the study of a defect in DD-RSH-CAM (with r²SCAN+rVV10's lattice and size correction) gives N_{i} in wurtzite cadmium sulfide a donor level below the CBM (DD-RSH-CAM) of 0.91 eV, an E_A − E_VBM of the defect (DD-RSH-CAM) of 2.61 eV and a deepest defect level from the nearest band edge (DD-RSH-CAM) of 0.91 eV. the study of a defect in DD-RSH-CAM (with r²SCAN+rVV10's lattice and size correction) predicts that P_{Ge} in GeSeS in P21/c has a donor level below the CBM (DD-RSH-CAM) of 1.15 eV, an E_A − E_VBM of the defect (DD-RSH-CAM) of 2.50 eV and a deepest defect level from the nearest band edge (DD-RSH-CAM) of 1.15 eV. a hydrogen-like model (on r²SCAN+rVV10's band mass) predicts that Au_{i} in BiIn2Se4I in Pnma (remark: a hydrogen-like estimate) has a donor level below the CBM (DD-RSH-CAM) of 0.01 eV. a hydrogen-like model (on r²SCAN+rVV10's band mass) gives Ca_{i} in anti-K2NiF4-type Ca4Bi2O (remark: a hydrogen-like estimate) a donor level below the CBM (DD-RSH-CAM) of 0.01 eV and a deepest defect level from the nearest band edge (DD-RSH-CAM) of 0.02 eV. the study of a defect in DD-RSH-CAM (with r²SCAN's lattice and size correction) predicts that Ga_{As} in Ga8As7P in F-43m has a donor level below the CBM (DD-RSH-CAM) of 1.34 eV, an E_A − E_VBM of the defect (DD-RSH-CAM) of 0.72 eV and a deepest defect level from the nearest band edge (DD-RSH-CAM) of 0.72 eV. the study of a defect in DD-RSH-CAM (with r²SCAN+rVV10's lattice and size correction) predicts that Cl_{i} in CdZn3Te4 in P-43m has a donor level below the CBM (DD-RSH-CAM) of 1.65 eV, an E_A − E_VBM of the defect (DD-RSH-CAM) of 0.94 eV and a deepest defect level from the nearest band edge (DD-RSH-CAM) of 0.94 eV. the study of a defect in DD-RSH-CAM (with r²SCAN's lattice and size correction) gives F_{i} in 6H-silicon carbide a donor level below the CBM (DD-RSH-CAM) of 2.01 eV, an E_A − E_VBM of the defect (DD-RSH-CAM) of 1.13 eV and a deepest defect level from the nearest band edge (DD-RSH-CAM) of 1.13 eV. the study of a defect in DD-RSH-CAM (with r²SCAN's lattice and size correction) predicts that Zn_{S} in Zn3SeS2 in Cc has a donor level below the CBM (DD-RSH-CAM) of 1.44 eV, an E_A − E_VBM of the defect (DD-RSH-CAM) of 3.23 eV and a deepest defect level from the nearest band edge (DD-RSH-CAM) of 1.61 eV. the study of a defect in DD-RSH-CAM (with r²SCAN+rVV10's lattice and size correction) gives Mg_{i} in BiAlS3 in Ama2 a donor level below the CBM (DD-RSH-CAM) of 0.83 eV, an E_A − E_VBM of the defect (DD-RSH-CAM) of 2.20 eV and a deepest defect level from the nearest band edge (DD-RSH-CAM) of 0.83 eV. the study of a defect in DD-RSH-CAM (on r²SCAN's structures) predicts that N_{O} in AgInW2O8 (silver indium tungstate) in P2/c has a donor level below the CBM (DD-RSH-CAM) of 3.07 eV and an E_A − E_VBM of the defect (DD-RSH-CAM) of 1.64 eV. the study of a defect in DD-RSH-CAM (with r²SCAN's lattice and size correction) gives K_{Ba} in Ruddlesden-Popper Ba2ZrO4 a donor level below the CBM (DD-RSH-CAM) of 4.52 eV, an E_A − E_VBM of the defect (DD-RSH-CAM) of 1.72 eV and a deepest defect level from the nearest band edge (DD-RSH-CAM) of 1.72 eV. the study of a defect in DD-RSH-CAM (with r²SCAN's lattice and size correction) predicts that C_{i} in Ba2Y2O5 in C2/m has a donor level below the CBM (DD-RSH-CAM) of 1.34 eV and a deepest defect level from the nearest band edge (DD-RSH-CAM) of 2.40 eV. the study of a defect in DD-RSH-CAM (with r²SCAN's lattice and size correction) gives Nb on Li's site in LiNb3O8 in P21/c a donor level below the CBM (DD-RSH-CAM) of 0.90 eV and a deepest defect level from the nearest band edge (DD-RSH-CAM) of 1.87 eV. a hydrogen-like model (on r²SCAN+rVV10's band mass) predicts that In_{Zn} in AgZnGaTe3 in Cm (remark: a hydrogen-like estimate) has a donor level below the CBM (DD-RSH-CAM) of 0.01 eV and a deepest defect level from the nearest band edge (DD-RSH-CAM) of 0.01 eV. the study of a defect in DD-RSH-CAM (on r²SCAN+rVV10's structures) gives interstitial Li in As16S17 in P1 a donor level below the CBM (DD-RSH-CAM) of 0.81 eV, an E_A − E_VBM of the defect (DD-RSH-CAM) of 2.22 eV and a deepest defect level from the nearest band edge (DD-RSH-CAM) of 0.81 eV. the study of a defect in DD-RSH-CAM (with r²SCAN+rVV10's lattice and size correction) gives interstitial Mg in Ga2GeI8 in C2/m a donor level below the CBM (DD-RSH-CAM) of 1.44 eV and a deepest defect level from the nearest band edge (DD-RSH-CAM) of 1.44 eV. the study of a defect in DD-RSH-CAM (in r²SCAN+rVV10's lattice) gives Cd_{i} in monoclinic arsenic triselenide a donor level below the CBM (DD-RSH-CAM) of 0.79 eV and a deepest defect level from the nearest band edge (DD-RSH-CAM) of 0.79 eV. the study of a defect in DD-RSH-CAM (with r²SCAN's lattice and size correction) predicts that F_{i} in Mg3ZnO4 in Cm has a donor level below the CBM (DD-RSH-CAM) of 3.35 eV, an E_A − E_VBM of the defect (DD-RSH-CAM) of 3.08 eV and a deepest defect level from the nearest band edge (DD-RSH-CAM) of 3.08 eV. the study of a defect in DD-RSH-CAM (with r²SCAN+rVV10's lattice and size correction) predicts that Hg_{Cd} in HgCd2Se3 in Cc has a donor level below the CBM (DD-RSH-CAM) of 1.25 eV and a deepest defect level from the nearest band edge (DD-RSH-CAM) of 0.02 eV. the study of a defect in DD-RSH-CAM (with r²SCAN+rVV10's lattice and size correction) gives Sn_{Ca} in CaSn2O3 in Pnma a donor level below the CBM (DD-RSH-CAM) of 1.19 eV and a deepest defect level from the nearest band edge (DD-RSH-CAM) of 1.19 eV. the study of a defect in DD-RSH-CAM (with r²SCAN+rVV10's lattice and size correction) predicts that Ag on Pb's site in beta-PbO in Pbcm has a donor level below the CBM (DD-RSH-CAM) of 2.57 eV, an E_A − E_VBM of the defect (DD-RSH-CAM) of 0.90 eV and a deepest defect level from the nearest band edge (DD-RSH-CAM) of 0.90 eV. the study of a defect in DD-RSH-CAM (with r²SCAN+rVV10's lattice and size correction) gives F_{i} in Ag2ZnSiTe4 in I-4 a donor level below the CBM (DD-RSH-CAM) of 1.36 eV, an E_A − E_VBM of the defect (DD-RSH-CAM) of 0.59 eV and a deepest defect level from the nearest band edge (DD-RSH-CAM) of 0.59 eV. a hydrogen-like model (on r²SCAN+rVV10's band mass) gives Mg_{i} in MgHg3Te4 in P-43m (remark: a hydrogen-like estimate) a donor level below the CBM (DD-RSH-CAM) of 0.00 eV and a deepest defect level from the nearest band edge (DD-RSH-CAM) of 0.01 eV. the study of a defect in DD-RSH-CAM (with r²SCAN's lattice and size correction) predicts that Ge_{Nb} in Li4Ta3NbO12 in R3 has a donor level below the CBM (DD-RSH-CAM) of 4.35 eV, an E_A − E_VBM of the defect (DD-RSH-CAM) of 2.21 eV and a deepest defect level from the nearest band edge (DD-RSH-CAM) of 2.21 eV. the study of a defect in DD-RSH-CAM (with r²SCAN's lattice and size correction) gives P_{i} in Zn4Se3S in P-43m a donor level below the CBM (DD-RSH-CAM) of 2.00 eV, an E_A − E_VBM of the defect (DD-RSH-CAM) of 2.18 eV and a deepest defect level from the nearest band edge (DD-RSH-CAM) of 1.21 eV. the study of a defect in DD-RSH-CAM (with r²SCAN+rVV10's lattice and size correction) gives S_{i} in wurtzite magnesium selenide in P63mc a donor level below the CBM (DD-RSH-CAM) of 3.55 eV, an E_A − E_VBM of the defect (DD-RSH-CAM) of 3.33 eV and a deepest defect level from the nearest band edge (DD-RSH-CAM) of 1.29 eV. the study of a defect in DD-RSH-CAM (with r²SCAN+rVV10's lattice and size correction) predicts that Cl_{i} in S8O (octasulfur monoxide) in Pca21 has a donor level below the CBM (DD-RSH-CAM) of 2.73 eV, an E_A − E_VBM of the defect (DD-RSH-CAM) of 1.95 eV and a deepest defect level from the nearest band edge (DD-RSH-CAM) of 1.95 eV. the study of a defect in DD-RSH-CAM (in r²SCAN's lattice) gives Ag_{Zn} in Zn3BeSe4 in P-43m a donor level below the CBM (DD-RSH-CAM) of 3.48 eV, an E_A − E_VBM of the defect (DD-RSH-CAM) of 0.83 eV and a deepest defect level from the nearest band edge (DD-RSH-CAM) of 0.83 eV. the study of a defect in DD-RSH-CAM (with r²SCAN+rVV10's lattice and size correction) gives F_{i} in Bi2Te3 (bismuth telluride) in C2/m a donor level below the CBM (DD-RSH-CAM) of 0.19 eV, an E_A − E_VBM of the defect (DD-RSH-CAM) of 0.24 eV and a deepest defect level from the nearest band edge (DD-RSH-CAM) of 0.19 eV. the study of a defect in DD-RSH-CAM (with r²SCAN's lattice and size correction) gives P_{i} in MgCdSi2As4 in I-4 a donor level below the CBM (DD-RSH-CAM) of 1.13 eV, an E_A − E_VBM of the defect (DD-RSH-CAM) of 1.02 eV and a deepest defect level from the nearest band edge (DD-RSH-CAM) of 0.92 eV. the study of a defect in DD-RSH-CAM (in r²SCAN's lattice) predicts that Li on Zn's site in Zn3BeS4 in R3m has a donor level below the CBM (DD-RSH-CAM) of 3.98 eV, an E_A − E_VBM of the defect (DD-RSH-CAM) of 0.62 eV and a deepest defect level from the nearest band edge (DD-RSH-CAM) of 0.62 eV. the study of a defect in DD-RSH-CAM (with r²SCAN's lattice and size correction) predicts that Al_{Si} in β-silicon nitride has a donor level below the CBM (DD-RSH-CAM) of 6.64 eV, an E_A − E_VBM of the defect (DD-RSH-CAM) of 1.41 eV and a deepest defect level from the nearest band edge (DD-RSH-CAM) of 1.41 eV.